[r²SCAN with HSE06 band edges] α-quartz SiO₂ [P3₂21], F interstitial (remark: a lower state may be missing; such peaks were too low in GaN): luminescence peak if a centre of charge 0 captures an electron radiatively = 4.64 eV
[optB88-vdW//rev-vdW-DF2] SiH₄* → SiH₃* + H* on Cu(111) (remark: not checked against measurements): energy of reaction with all species adsorbed separately = -0.45 eV